DFT results

[PBEsol0+SOC] Ga1 In1 P1 Sb1 in Pm: cell volume per atom = 26.3 Å^3/atom
[PBEsol] Ni1 Pt2 W1 in Pmmm: E_form = -0.25 eV/atom
[r2SCAN] Al1 As2 In3 P2 in R3m (remark: without LO-TO splitting): highest Γ-point phonon frequency = 367 cm-1
[r2SCAN+rVV10] Hf2 S6 Se2 Sn1 Zr1 in Cm: cell volume per atom = 23.6 Å^3/atom
[HISS] TaNiCu2 in P4/mmm, on the lattice of TaNiAl2: electronic density of states near the Fermi level (within about 0.2 eV) = 0.579 states/eV per atom, average Fermi velocity = 4.571 10⁵ m/s
[r2SCAN] K1 Nb1 Te2 in P63/mmc: cell volume per atom = 28.4 Å^3/atom
[SevenNet-l3i5 (machine-learned potential)] Ag2 Cu1 Zr1 in I4/mmm: E_form = 0.01 eV/atom
[r2SCAN] Cu2 La2 Sn1 in Cmmm: electronic density of states near the Fermi level (within about 0.2 eV) = 0.744 states/eV per atom, Voigt–Reuss–Hill shear modulus = 22.30 GPa, E_VRH = 59.88 GPa, polycrystalline Poisson's ratio ν (Hill average) = 0.343, longitudinal sound speed in the polycrystalline material = 3.608 km s⁻¹, polycrystalline transverse sound velocity = 1.764 km s⁻¹